Calculated properties

Formula; Symmetry; Theory; Remark; Density of electronic states g(E) within roughly 0.4 eV on either side of the Fermi level [states/eV per atom]
cubic LiAg2Al; Fm-3m; PBEsol+D3(BJ); -; 0.250
trigonal Ga2Al4N3Sb3; P3m1; DFT (LDA); -; 0.292
hexagonal SrMg4Hf; P-6m2; DFT (LDA); doubtful; 0.994
hexagonal Ta5NbC6; P-6; DFT (LDA); -; 0.522